CaMg14CrO16 (space group No. 47) by r2SCAN+U -> electron effective mass along a 1.0 mₑ, electron effective mass along [001] 4.0 mₑ, electron m* (∥ b) 15 mₑ
NdCdPO (space group No. 166) by r2SCAN meta-GGA -> conduction-band effective mass parallel to the ab plane 0.75 mₑ, electron effective mass along [001] 1.1 mₑ
GaTaO4 (space group Pna21) by r2SCAN meta-GGA -> electron effective mass along [001] 0.78 mₑ, electron effective mass along a 1.4 mₑ, electron m* (∥ b) 8.1 mₑ
Ag2MgBr4 (space group No. 121) by r2SCAN+rVV10 -> conduction-band effective mass parallel to the ab plane 0.31 mₑ, electron effective mass along [001] 0.32 mₑ
La2MnO6 (space group C2/c) by r2SCAN+U -> electron m* (∥ b) 5.6 mₑ, me* at 4° from c 9.2 mₑ, electron effective mass m* along a direction tilted 4° from the reciprocal axis a* 31 mₑ
Ca7IrN6 (space group No. 72) by r2SCAN meta-GGA -> electron effective mass along a 2.1 mₑ, electron m* (∥ b) 5.1 mₑ
Na2MgCuH5 (space group No. 36) by r2SCAN meta-GGA -> electron effective mass along a 0.74 mₑ, electron m* (∥ b) 2.9 mₑ, electron effective mass along [001] 6.3 mₑ
C11H13FN2O5 (space group P-1) by r2SCAN+rVV10 -> electron m* (∥ b) 2.1 mₑ
FrTlS (space group Pnma) by r2SCAN+rVV10 -> electron effective mass along a 0.36 mₑ, electron m* (∥ b) 0.48 mₑ, electron effective mass along [001] 0.56 mₑ
C11H9NO4 (space group P21) by r2SCAN+rVV10 -> electron m* at 2° relative to the a axis 9.2 mₑ, electron m* (∥ b) 13 mₑ, electron mass 2° off the ab-plane normal 27 mₑ
BaHo2PdO5 (space group No. 127) by r2SCAN meta-GGA -> conduction-band effective mass parallel to the ab plane 6.2 mₑ, electron effective mass along [001] 1.6 mₑ
Ca2NpVO6 (space group No. 14) by r2SCAN meta-GGA -> me* at 7° from c 1.6 mₑ, electron m* (∥ b) 3.2 mₑ, electron effective mass m* along a direction tilted 7° from the reciprocal axis a* 4.2 mₑ
SrSn2GeBr8 (space group No. 10) by r2SCAN+rVV10 -> electron m* (∥ b) 0.64 mₑ, electron mass 4° off the ab-plane normal 0.71 mₑ, electron m* at 4° relative to the a axis 1.4 mₑ
SrAl2Ge2O8 (space group No. 147) by r2SCAN meta-GGA -> conduction-band effective mass parallel to the ab plane 0.44 mₑ, electron effective mass along [001] 0.48 mₑ
C13H14O3S (space group No. 2) by r2SCAN+rVV10 -> electron effective mass along a 2.6 mₑ
LaGaOS2 (space group No. 29) by r2SCAN meta-GGA -> electron effective mass along [001] 1.4 mₑ, electron effective mass along a 1.5 mₑ, electron m* (∥ b) 4.0 mₑ
MnGaPa2O8 (space group No. 12) by r2SCAN meta-GGA -> electron m* (∥ b) 0.96 mₑ, electron effective mass m* along a direction tilted 3° from the reciprocal axis a* 7.1 mₑ, me* at 3° from c 16 mₑ
LaMg2MnH8 (space group No. 164) by r2SCAN meta-GGA -> conduction-band effective mass parallel to the ab plane 0.56 mₑ, electron effective mass along [001] 1.4 mₑ
Cu3In3SiSe8 (space group No. 81) by r2SCAN+rVV10 -> conduction-band effective mass parallel to the ab plane 0.11 mₑ, electron effective mass along [001] 0.18 mₑ
Ba9Ge4O (space group I4/m) by r2SCAN meta-GGA -> conduction-band effective mass parallel to the ab plane 0.33 mₑ, electron effective mass along [001] 0.36 mₑ
skutterudite Co2Ge3S3 by r2SCAN meta-GGA -> conduction-band effective mass parallel to the ab plane 1.8 mₑ, electron effective mass along [001] 1.7 mₑ
BaZn2Ti2O7 (space group No. 44) by r2SCAN meta-GGA -> electron effective mass along a 1.4 mₑ, electron m* (∥ b) 17 mₑ, electron effective mass along [001] 38 mₑ
Na3Li2AtO6 (space group No. 12) by r2SCAN meta-GGA -> conduction-band effective mass at 16° from [101] 0.65 mₑ, electron m* (∥ b) 0.70 mₑ, conduction-band effective mass at 14° from [10−1] 0.79 mₑ
Rb3TlCl6 (space group No. 14) by r2SCAN+rVV10 -> electron effective mass along [001] 0.84 mₑ, electron m* (∥ b) 0.99 mₑ, effective mass of electrons normal to the (100) plane 1.7 mₑ
La2ONBr (space group C2/m) by r2SCAN meta-GGA -> me* at 2° from c 0.88 mₑ, electron m* (∥ b) 1.5 mₑ, electron effective mass m* along a direction tilted 2° from the reciprocal axis a* 6.0 mₑ
Ba2CaCuNi2F14 (space group No. 9) by r2SCAN+U -> electron m* (∥ b) 9.5 mₑ
K3Na2SnBi3 (space group No. 73) by r2SCAN+rVV10 -> electron effective mass along [001] 0.083 mₑ, electron effective mass along a 0.087 mₑ, electron m* (∥ b) 0.16 mₑ
CaCdSnO4 (space group No. 74) by r2SCAN meta-GGA -> electron effective mass along a 0.31 mₑ, electron effective mass along [001] 0.35 mₑ, electron m* (∥ b) 0.38 mₑ
CaGe3Se4 (space group Pm) by r2SCAN meta-GGA -> electron m* at 6° relative to the a axis 0.35 mₑ, electron m* (∥ b) 0.37 mₑ, electron mass 6° off the ab-plane normal 2.4 mₑ
BaMg2Ga2N4 (space group Cm) by r2SCAN meta-GGA -> electron m* (∥ b) 0.24 mₑ, electron m* at 8° relative to the a axis 0.26 mₑ, electron mass 8° off the ab-plane normal 0.28 mₑ
C3H13Cl2N3OPt (space group No. 2) by r2SCAN+rVV10 -> electron m* at 2° relative to the a axis 1.1 mₑ, electron effective mass at 2° from the normal to the ac plane 10 mₑ, me* at 6° from c 18 mₑ
BaCa(BO3)F (space group No. 8) by r2SCAN meta-GGA -> electron mass 13° off the ab-plane normal 0.52 mₑ, electron m* (∥ b) 0.59 mₑ, electron m* at 13° relative to the a axis 0.62 mₑ